First-principles data

Formula, Space group, System, Method, Remark, Result
thortveitite-type indium pyrosilicate, -, (110)-oriented surface, band alignment in G0W0 (on r2SCAN's bands), -, G0W0 electron affinity of the most stable surface 3.70 eV
O14V2W3, R-3m, (0001)-oriented surface, band alignment in G0W0 (on r2SCAN's bands), -, G0W0 electron affinity of the most stable surface 7.30 eV
Dy11O24Y5, P1, (11-3)-oriented surface, "G0W0 from r2SCAN, with the vacuum from r2SCAN", 4f levels left out, G0W0 electron affinity of the most stable surface 1.37 eV; G0W0 ionization potential of the most stable surface 7.49 eV